Compound	Case	Theory	Remark	Shortest Ag–F bond length, q = +3 [Å]	Shortest Ag–F bond length, q = +2 [Å]	Shortest Ag–F bond length, q = +1 [Å]	Shortest Ag–F bond length, q = -1 [Å]
sellaite (magnesium difluoride)	Ag_i	DD-RSH-CAM	the guest may have taken a host atom's site	1.83	1.97	2.14	2.43